Calculated properties

Sc₄Mn₄PbSi₃ [I4mm] by PBEsol+DMFT => largest lasting moment of a d shell in the paramagnet 3.190 μB, largest instantaneous moment of a d shell 3.431 μB
Ca2CoCuO4 [Cmmm] by PBEsol => energy of formation -1.74 eV per atom
Ta₄Nb₂TiC₇ [Cm], neutral V_C center (site 7 of 7), 42-atom cell, from the pure elements by HSE06 (remark: doubtful: it includes the strain energy of another functional's geometry) => defect formation energy 0.39 eV
MoBr3 [Pmmn], Se substituting for Br (site 1 of 4), 1 in 24 by r²SCAN+rVV10 => net spin moment of the cell 1 μB, largest spin moment on one atom 2.028 μB
YbPb [P4/mmm], (101) surface, 8.3 Å film by MS-PBEl (remark: doubtful: it includes the strain energy of another functional's geometry) => surface energy 0.59 J/m²
Y₂ScTi₃Pt₃ [Amm2] by r2SCAN => volume 19.9 Å³ per atom
CaLaPt₄In₂(112̄0) slab [P6̄m2], 9.2 Å film by PBEsol => calculated band gap 0.00 eV
Mo₂O₃, (101̄1) thin film, about 10 Å thick by PBEsol => calculated band gap 0.00 eV
C15 NbCr2 [Fd-3m] by r²SCAN+rVV10 => density of states within about 0.4 eV of the Fermi level 1.017 states/eV per atom
YAlN₂(010) slab [Pna2₁], 14.0 Å film by LDA => ionization potential 4.25 eV
Bi₅S₈ [F4̄3m], neutral Biᵢ center, 26-atom cell by r2SCAN => density of states within about 0.4 eV of the Fermi level 0.099 states/eV per atom
Au₃Al₃SeS₅ [Cm] by r2SCAN => shear modulus (Hill average) 30.86 GPa, Young's modulus (Hill average) 82.51 GPa, energy of mixing from AuAlS2 and AuAlSe2 in the R-3m structure 7.924 meV/atom, Poisson's ratio (Hill average) 0.337, longitudinal speed of sound in a polycrystal 4.453 km/s, transverse speed of sound in a polycrystal 2.210 km/s
Ba₂SrS₃ [P3̄m1] by LDA => calculated band gap 2.03 eV
Ti₅Te₈ [C2/m], neutral V_Ti center (8-fold site), 26-atom cell, Te-rich by r2SCAN => defect formation energy -0.96 eV
RhCo₅Ni(112̄0) slab [R3m], 6.3 Å film by N12 (remark: doubtful: it includes the strain energy of another functional's geometry) => surface energy 2.52 J/m²
Y2TeSe [P4mm], (110) surface, 8.7 Å film by HSE06 => density of states within about 0.2 eV of the Fermi level 0.346 states/eV per atom